We ran DFT (r2SCAN) on ZnGe13Si17P [Pm] and found that its average volume per atom is 21.1 Å³/atom.